Simulation summary

## In-Ga-Zn oxide (amorphous, 5:1:3 metal atomic ratio), O atom (bonded to 3 In and 1 Zn at 1.94 to 2.57 Å), pristine structure from quench run 5
HSE06 on r2SCAN geometries results
remark: such values missed their lab check; a learned potential made the glass; the sign means little, as η is near 1
¹⁷O NMR quadrupolar coupling parameter C_Q: -2.18 MHz

## In-Ga-Zn oxide (amorphous, 4:1:1 metal atomic ratio), O atom (bonded to 1 In, 1 Ga and 1 Zn at 1.82 to 2.11 Å), pristine structure from quench run 5
HSE06 on r2SCAN geometries results
remark: such values missed their lab check; a learned potential made the glass
¹⁷O NMR quadrupolar coupling parameter C_Q: 5.07 MHz

## In-Ga-Zn oxide (amorphous, 1:4:1 metal atomic ratio), O atom (bonded to 1 In, 2 Ga and 1 Zn; to 1 In and 2 Ga without the defect; 2.65 Å from the defect) at an O vacancy with one H 2.6 Å away (charge -1; as H on metal; the missing O was bonded to 1 In and 2 Ga; the metals nearest to the vacant site are Ga at 1.4 Å, In at 1.9 Å, Ga at 2.1 Å, Zn at 3.1 Å and Ga at 3.4 Å)
DFT (r2SCAN) results
remark: such values missed their lab check; a learned potential made the glass; metals trap two of the electrons, and in HSE06 such forms are almost never as stable as charge +1
¹⁷O NMR quadrupolar coupling parameter C_Q: -1.69 MHz
quadrupole asymmetry parameter η: 0.41

## amorphous Ga-Zn-O with Ga:Zn = 1:2, O atom (bonded to 1 Ga and 3 Zn at 1.84 to 2.07 Å), pristine structure from quench run 7
DFT (r2SCAN) results
remark: such values missed their lab check; a learned potential made the glass
¹⁷O NMR quadrupolar coupling parameter C_Q: 2.79 MHz
quadrupole asymmetry parameter η: 0.86